{"formula": "diamond cubic silicon", "case": "Al_Si–Cr_i pair, charge +1, spin 2, about Cs symmetry, nucleus: Cr with 1 Al at 2.48 Å and 9 Si at 2.53 to 2.83 Å, part of the defect and with the most spin", "xc": "DD-PBE0 on HSE06 geometries", "Voronoi spin population of the atom [electrons]": 3.415}
{"formula": "monoclinic hafnia", "case": "Ni_Hf, charge 0, spin 1, about C1 symmetry, nucleus: Hf with 7 O at 2.03 to 2.21 Å, 4.11 Å from the atom with the most spin", "xc": "r2SCAN on HSE06 geometries", "remark": "the ground state is unsure", "Voronoi spin population of the atom [electrons]": -0.010}
{"formula": "4H-silicon carbide", "sg": "P63mc", "case": "Si_i, 4H polytype, charge -1, spin 1/2, about C1 symmetry, nucleus: Si with 4 C at 1.79 to 1.89 Å, 2.82 Å from the atom with the most spin", "xc": "PBEsol on HSE06 geometries", "remark": "this charge is never the stable one", "Voronoi spin population of the atom [electrons]": 0.015}
{"formula": "beta-silicon nitride", "case": "Sb_N, charge -1, spin 1/2, on the N site with 3 Si at a mean 1.74 Å, about Cs symmetry, nucleus: Si with 4 N at 1.68 to 1.75 Å, 3.1 Å from the atom with the most spin, mean of 2 alike", "xc": "PBEsol on HSE06 geometries", "remark": "this charge is never the stable one", "Voronoi spin population of the atom [electrons]": 0.031}
{"formula": "quartz (silicon dioxide)", "sg": "P3221", "case": "V_Si–H_i pair, charge 0, spin 1/2, about C1 symmetry, nucleus: Si with 4 O at 1.60 to 1.62 Å, 3.6 Å from the atom with the most spin", "xc": "DD-PBE0 on HSE06 geometries", "Voronoi spin population of the atom [electrons]": 0.000}